formula  symmetry  system  functional  remark  result
Hg1 S2 Zr1  C2/c  -  r²SCAN  doubtful: so small a gap may close between the k-points  calculated bandgap 0.10 eV
Al1 V2  I4/mmm  -  GGA-PBEsol  -  volume per atom 13.8 A^3/atom
In1 Li1 Mg1 O3(010) slab  Imm2  6.4 Å film  HSE  -  calculated bandgap 3.67 eV
gillardite (H6Cu3NiO6Cl2)  -  -  rMS-RPBEl  -  maximum site-projected spin moment 1.670 μB